Calculated properties

With the relaxation of a second structure type (r2SCAN), we obtain for chalcopyrite CdSnSb$_2$ (type: NaFeO2) a relative volume change on going to the α-NaFeO$_2$-type phase of -20.5 % and a DFT bandgap difference (α-NaFeO$_2$ type minus original structure) of 0.00 eV.

Calculations on chalcopyrite MgSiP$_2$ in I$\bar{4}$2d (type: NaFeO2) with the relaxation of a second structure type (LDA) yield a relative volume change on going to the α-NaFeO$_2$-type phase of -20.8 % and a DFT bandgap difference (α-NaFeO$_2$ type minus original structure) of -1.12 eV.